- amorphous oxide with a metal composition of In:Ga:Zn = 3:1:1, O atom (bonded to 4 In; 3.39 Å from the defect) at interstitial H (charge +1; as a hydroxyl; nearest metals Zn at 2.4 Å, In at 2.6 Å, Ga at 2.7 Å, In at 3.1 Å and In at 3.1 Å): HSE06 on r2SCAN geometries (remark: such values missed their lab check; a learned potential made the glass) quadrupole coupling C_Q of ¹⁷O -2.00 MHz
- amorphous ternary oxide containing gallium and zinc in a mole ratio of 1 to 2, Zn atom (bonded to 4 O at 1.88 to 2.17 Å), defect-free, quenched sample 2: r2SCAN meta-GGA (remark: such values missed their lab check; a learned potential made the glass) quadrupole coupling C_Q of ⁶⁷Zn 26.7 MHz, field-gradient asymmetry η 0.69
- low-density a-InGaZnO₄ model with ρ = 4.75 g·cm⁻³, O atom (neighbours Ga at 1.82 Å (which has 4 O), In at 2.19 Å (5 O), In at 2.22 Å (5 O)), defect-free, quenched sample 4, 1 eV broadening, energy scale calibrated to ZnO's measured peak: r2SCAN with a full core hole (remark: not checked against measurements; a learned potential made the glass) peak cross-section of the O K-edge absorption (1st of 3 peaks) 1.01 Mb, peak cross-section of the O K-edge absorption (2nd of 3 peaks) 0.84 Mb, peak cross-section of the O K-edge absorption (3rd of 3 peaks) 0.42 Mb
- TiO₂ with a rutile-type crystal structure, (100) film strained 50% of the way to the lattice of WO2, space group Pnnm, the ideal rutile cell's axes: r2SCAN+rVV10 (remark: not checked against measurements; its symmetry isn't settled) lattice constant a 4.551 Å, lattice constant b 4.736 Å, lattice constant c 2.861 Å, volume per formula unit 30.83 Å³
- HfO₂ on Si(001) with a nitrided SiO₂ interfacial layer, O atom (bonded to 1 Si at 1.60 Å and 1 Hf at 1.95 Å with an angle of 130°; 0.8 Å into the amorphous SiO2 from the SiO2/HfO2 interface nearest the channel's lower face) in a stack: HSE06 hybrid DFT (remark: one small model of the interface) intrinsic-atomic-orbital (IAO) charge of O (ground state) -0.85 e
- hydroxylated α-Al₂O₃(0001) termination with 15.3 μ-OH/nm², Al atom (in AlCl; bonded to Cl, and to 3 O of the surface) of the adsorbed product of the step O-H* + O-AlMeCl* → (O)2AlCl* + CH4 (earlier: AlMe2Cl monomer binds at O-H and loses Me as CH4), coverage 0.73 per nm²: PBEsol ΔSCF on r2SCAN+rVV10 geometries (remark: its lab check passed, but had no case like this; the product may have lower forms) core-level Al 2p3/2 binding-energy shift (relative to the substrate's own line) 0.58 eV
- a-MgAl₂O₄, reaction Mg-O + H2O → Mg-OH + H-O of one molecule with one Mg-O bond, at one 2.14 Å bond picked for a low product, with the attacked Mg bonded to 5 O, and the leaving O to 2 Al and 2 Mg at angles of 106°, 116° and 130° to the bond: transition-state theory on r2SCAN+rVV10 (remark: not checked against measurements; a learned potential made the glass; other bonds change too; the search is unsure in glasses with a metal; includes a lasting rearrangement of the glass; no tunnelling or back reaction) log10 of the rate per bond in s⁻¹ (in equilibrium with the gas at 1 bar, 400 °C) 3.3, log10 of the rate per bond in s⁻¹ (in equilibrium with the gas at 1 bar, 900 °C) 3.7
- monoclinic HfO2 (space group P21/c), Sn on Hf's site, net spin 1 μB at charge +1 and 0 μB at charge 0: HSE06 hybrid DFT (remark: the host itself traps this carrier about as well) transition level above valence band (+1/0) 0.18 eV, transition level below conduction band (+1/0) 5.54 eV
- single Cu adatom at a B step (with a triangular microfacet) of fcc Co(111): transition-state theory on r2SCAN+rVV10 with RPBE's prefactor (remark: this method missed its lab check on barriers) rate per path of hopping along the step's foot (25 °C) 7.1e+07 s⁻¹, rate per path of hopping along the step's foot (100 °C) 5.4e+08 s⁻¹, rate per path of hopping along the step's foot (250 °C) 5.5e+09 s⁻¹, rate per path of hopping along the step's foot (400 °C) 2e+10 s⁻¹
- EtOH adsorbed on hydroxylated bixbyite Y2O3(111), with 3.1 bridging OH per nm², coverage 0.52 per nm², intact: ωB97M-V//r2SCAN+rVV10 (remark: not checked against measurements; at best metastable, as a reacted form is lower in r2SCAN+rVV10; a bond of the surface opens) adsorption energy (negative if bound) -1.17 eV
- clean (01-12) facet of α-Fe₂O₃, reaction Fe* + HCOOH(g) → Fe(HCOO)* + H* (on O) at a top Fe atom (originally bonded to 5 O), 1.35 nm² cell: ωB97M-V//r2SCAN+rVV10 (remark: not checked against measurements) reaction energy of the ligand's uptake -2.48 eV
- aqueous cleavage of the Si-O bond of SiH2(OSiH3)-OSiH3 (a cluster model of hydrogen silsesquioxane) by water (helped by H3PO4), 3 further explicit waters, etchant at 1 mol/L, associative path: ωB97M-V/SMD//B3LYP-D4 (remark: this method missed its lab check; the change with temperature is unreliable) Gibbs energy barrier at 80 °C (largest rise from the reactants or any minimum reached first) 93.2 kJ/mol, log10 of the Eyring rate per bond in s⁻¹ (80 °C, 1 mol/L of etchant) -0.9, Gibbs energy barrier at 160 °C (largest rise from the reactants or any minimum reached first) 110.2 kJ/mol, log10 of the Eyring rate per bond in s⁻¹ (160 °C, 1 mol/L of etchant) -0.3
- otherwise H-covered Si(001) with a (2×1) reconstruction, reaction H* + Cl* → HCl(g) (recombinative desorption) at the two atoms of one dimer (Si-H and Ge-Cl), 2.36 nm² cell: HSE06-D3(BJ)//r2SCAN+rVV10 (remark: r2SCAN+rVV10 missed its lab check on barriers; no saddle was found) activation barrier 2.48 eV
- wz-Ga₀.₇₅Sc₀.₂₅N with a cation-site Y concentration of 12.5%, stress-free, one quasi-random Ga30Sc12Y6N48 cell: r2SCAN+rVV10 effective coordination number of Ga 4.0, mean bond length of Ga 1.965 Å, effective coordination number of Y 4.1, mean bond length of Y 2.225 Å, effective coordination number of Sc 4.0, mean bond length of Sc 2.090 Å
- bare Ru(0001), reaction Ru(dmbd)(CO)3 → C9H9O3Ru* + H* (by C-H scission; Ru(dmbd)(CO)3 = tricarbonyl(2,3-dimethylbutadiene)ruthenium) at a full inhibitor layer of butanal (bound by butanal → C4H7O* + ½ H2; 3.8 per nm²), less one molecule per cell,, 1.57 nm² cell, gas at 10 Pa: transition-state theory on optB88-vdW//r2SCAN+rVV10 (remark: not checked against measurements; with estimated vibrations) log10 of the rate constant of the reaction from the adsorbed state in s⁻¹ (250 °C) 6.7
- a-SiO₂ (4.1 OH/nm²), (cyclopentadienyl)tris(dimethylamido)zirconium adsorbed, 1.45 nm² cell: transition-state theory on optB88-vdW//r2SCAN+rVV10 (remark: not checked against measurements; one patch of a glass that a learned potential made; the slab has a lower form) Arrhenius activation energy of molecular desorption (250 °C) 1.44 eV, log10 of the rate constant of molecular desorption in s⁻¹ (150 °C) 4.3, log10 of the rate constant of molecular desorption in s⁻¹ (250 °C) 7.6, log10 of the rate constant of molecular desorption in s⁻¹ (350 °C) 9.8, log10 of the rate constant of molecular desorption in s⁻¹ (450 °C) 11.4
- clean Mo(110) surface, HfCl4 adsorbed on a full inhibitor layer of butanethiol (bound by BuSH → C4H9S* + ½ H2; 5.9 per nm²), 1.54 nm² cell: transition-state theory on optB88-vdW//r2SCAN+rVV10 (remark: not checked against measurements; with estimated vibrations) log10 of the rate constant of molecular desorption in s⁻¹ (150 °C) 12.5
- (001)-oriented SrRuO₃/P4mm-PbTiO₃/SrRuO₃ heterostructure with SrO-terminated electrodes under short-circuit boundary conditions, 17 cation planes thick, ending in TiO2, cubic perovskite SrRuO3 strained to fit the film, abrupt single-domain model, with Al in place of all the outermost cations at its top interface, polarized toward the top interface: r2SCAN+rVV10 (remark: not checked against measurements; carriers spilled into the film in r2SCAN+rVV10, so barriers and fields reflect a pinned band edge, not the interface) out-of-plane zero-field polarization of the structure in the film's middle 78.1 μC/cm², electric displacement field in the film's middle 76.3 μC/cm²
- W self-adatom on W(110) with 25 at.% Ge in the outermost layer: transition-state theory on r2SCAN+rVV10 (remark: not checked against measurements; the added element's arrangement is assumed; the prefactor is assumed, and may be tenfold off) rate per path of exchange with a surface atom (25 °C) 4.4e+08 s⁻¹, rate per path of exchange with a surface atom (100 °C) 2.4e+09 s⁻¹, rate per path of exchange with a surface atom (250 °C) 1.7e+10 s⁻¹, rate per path of exchange with a surface atom (400 °C) 5.2e+10 s⁻¹
- diamond cubic Si (space group Fd-3m), interstitial F, in its lowest form at each charge: HSE06 hybrid DFT relaxation volume (charge +1, Fermi level at the valence band top) 13.7 Å³, relaxation volume (charge +1, Fermi level at the conduction band bottom) 10.9 Å³, slope of the formation energy with tensile biaxial strain in the (001) plane (charge +1, Fermi level at the valence band top) -106 meV/%, slope of the formation energy with tensile strain under uniaxial stress along [110] (charge +1, Fermi level at the valence band top, minimum over orientations) -94 meV/%, slope of the formation energy with tensile strain under uniaxial stress along [110] (charge +1, Fermi level at the valence band top, maximum over orientations) -5 meV/%
- unsupported 6-cation-layer (001) slab cleaved from ferroelectric o-HfO₂ (Pca21), polar axis c, 1×2 cell, with 2 × (OH⁻ added on the positive face and H⁺ added on the negative face), doped with 1 Ce for Hf per 52 Å² cell, dopants in the outermost cation layer at the polarization's positive face: one-shot HSE06 on r2SCAN+rVV10 orbitals and geometries (remark: the same calculation in r2SCAN+rVV10 missed its lab check; includes a lasting rearrangement of the host with the dopants in the middle) segregation energy from the film's middle (negative if favorable) -0.712 eV per Ce
- the product complex of the gas-phase ligand exchange RhCl3 + BH3 → RhHCl2 + BH2Cl, singlet: ωB97X-D3(BJ) B-Cl distance (bond that the reaction forms) 1.70 Å, B-Cl Mayer bond order (bond that the reaction forms) 1.40
- *Mo(PF₃)₄ → *Mo(PF₃)₃ + *PF₃ on the Si-terminated (112) facet of tetragonal-phase MoSi₂: optB88-vdW//rev-vdW-DF2 (remark: the same calculation in rev-vdW-DF2 missed its lab check; the surface itself rearranges) activation barrier from the adsorbed reactant 0.31 eV
- gas-phase protolysis Pt(MeCp)(CH3)3 + CH3OH → Pt(CH3O)(CH3)3 + MeCpH, MeCpH: 1-methylcyclopentadiene: ωB97X-D3(BJ) reaction entropy at 298 K and 1 bar 27.6 J/(mol K), zero-point contribution to the reaction enthalpy -2.5 kJ/mol